ordered ZnTe₀.₂₅Se₀.₇₅ (R3m, rhombohedral) / r2SCAN+rVV10 / temperature derivative of thermal pressure in the a direction at 300 K: 1.4 MPa/K / temperature derivative of thermal pressure in the b direction at 300 K: 1.4 MPa/K / c-axis thermal pressure coefficient at 300 K: 1.4 MPa/K
α-germanium telluride (R3m, rhombohedral) / r2SCAN+rVV10 / temperature derivative of thermal pressure in the a direction at 300 K: 2.2 MPa/K / temperature derivative of thermal pressure in the b direction at 300 K: 2.2 MPa/K / c-axis thermal pressure coefficient at 300 K: 1.0 MPa/K
ordered TiGe₁.₅Si₀.₅ (C222₁, orthorhombic) / r²SCAN / temperature derivative of thermal pressure in the a direction at 300 K: 4.1 MPa/K / temperature derivative of thermal pressure in the b direction at 300 K: 4.1 MPa/K / c-axis thermal pressure coefficient at 300 K: 4.9 MPa/K
rutile tin dioxide (P4₂/mnm, tetragonal) / r²SCAN / temperature derivative of thermal pressure in the a direction at 300 K: 1.9 MPa/K / temperature derivative of thermal pressure in the b direction at 300 K: 1.9 MPa/K / c-axis thermal pressure coefficient at 300 K: 2.6 MPa/K